Computed values

## (213̄0)-plane 180° domain wall of wz-Al₀.₉₅₄Sc₀.₀₄₆N, an IDB* with a kink every 2½ cells, whose step moves those kinks, one random arrangement of 216 sites
r2SCAN+rVV10 results
mean Al bond length in the bulk-like region of a domain: 1.892 angstrom
mean Sc bond length in the bulk-like region of a domain: 2.053 angstrom
mean bond length of Al at the wall: 1.887 angstrom
mean bond length of Sc at the wall: 2.056 angstrom